Compound, Symmetry, System, Method, ε(0/+) − E_v [eV], E_c − ε(0/+) [eV]
LiNbO3-type ZnSnO3, R3c, Cl on O's site, r²SCAN with HSE06 band edges, 3.13, 0.01